First-principles data

At the PET-OMAD-S (machine-learned potential) level, a (100)-oriented ZrNb2C2 surface (Immm, orthorhombic) (d_slab = 9.7 Å) shows a surface energy per unit area of 3.2 J/m². At the hybrid DFT (HSE06) level, a (001)-oriented Rh2MoO6 surface (P42/mnm, tetragonal) (d_slab = 9.0 Å) (remark: doubtful: it includes the strain energy of another functional's geometry) shows a surface energy per unit area of 1.5 J/m². According to hybrid DFT (HSE06), a (100)-oriented Zr4N3 surface (I4/mmm, tetragonal) (d_slab = 6.8 Å) (remark: doubtful: it includes the strain energy of another functional's geometry) has a surface energy per unit area of 1.6 J/m². At the hybrid DFT (HSE06) level, a (100)-oriented Ti2RuCoSi2 surface (Pmn21, orthorhombic) (d_slab = 3.8 Å) (remark: doubtful: it includes the strain energy of another functional's geometry) shows a surface energy per unit area of 2.5 J/m². According to hybrid DFT (HSE06), a (001)-oriented Pt2Ni5 surface (C2/m, monoclinic) (d_slab = 17.0 Å) (remark: doubtful: it includes the strain energy of another functional's geometry) has a surface energy per unit area of 1.8 J/m². At the AM05 level, a (11-20)-oriented CoPdNi4 surface (P3m1, trigonal) (d_slab = 5.1 Å) (remark: doubtful: it includes the strain energy of another functional's geometry) shows a surface energy per unit area of 2.7 J/m². At the SevenNet-0 (machine-learned potential) level, a (100)-oriented double perovskite Sr2CuOsO6 surface (d_slab = 8.0 Å) shows a surface energy per unit area of 0.6 J/m². At the DFT (LDA) level, a (0001)-oriented CdO surface (P63/m, hexagonal) (d_slab = 7.4 Å) (remark: doubtful: it includes the strain energy of another functional's geometry) shows a surface energy per unit area of 0.7 J/m². When CdO (Fm-3m) is measured, the mean surface energy is 0.5 J/m² (rough surface enthalpy from heat of dissolution of powder, heat of solution calorimetry). According to HSEsol, a (111)-oriented Sc6Ga2N surface (Fm-3m, cubic) (d_slab = 5.0 Å) (remark: doubtful: it includes the strain energy of another functional's geometry) has a surface energy per unit area of 1.4 J/m². At the DFT (r2SCAN) level, a (11-20)-oriented V2AlN surface (R-3m, rhombohedral) (d_slab = 7.1 Å) shows a surface energy per unit area of 2.3 J/m². According to r²SCAN+rVV10, a (001)-oriented Pb4SSe3 surface (P21/m, monoclinic) (d_slab = 12.1 Å) has a surface energy per unit area of 0.3 J/m². At the DFT (r2SCAN) level, a (110)-oriented RhPt4Al5 surface (P4/m, tetragonal) (d_slab = 19.1 Å) shows a surface energy per unit area of 1.7 J/m².